DFT results

With DFT-r2SCAN, we obtain for Ag9 Ca2 Mg3 (#21) an adsorption energy of H2O by r2SCAN of -0.82 eV, an adsorption energy of NH3 by r2SCAN of -0.89 eV and an adsorption energy of H2O less that of NH3 by r2SCAN of 0.076 eV.

Calculations on the (0001) facet of As3 Cd4 Na1 (#166) with DFT-r2SCAN yield a work function of 2.67 eV.

With DFT-r2SCAN, we obtain for Ag1 Hf5 Sn3 (#193) a formation energy of -0.36 eV per atom.

Calculations on Mn1 N32 Ta15 Zn8 (#1) with DFT-r2SCAN (remark: the magnetic order is undecided) yield a magnetic moment of 0.05 μB per atom.

Calculations on SrNi2(AsO4)2 (R-3) with r2SCAN+U+rVV10 yield a magnetic moment of 0.00 μB per atom.

With DFT-r2SCAN, we obtain for the (221) facet of Fe5 Pt3 (#65) a surface energy of 1.93 J/m².

Calculations on the (110) facet of Ca1 Pb1 Pd1 (#62) with r2SCAN+rVV10 yield a work function of 3.62 eV.

Calculations on the (110) facet of B3 BeS with DFT-r2SCAN yield an ionization energy of 6.74 eV.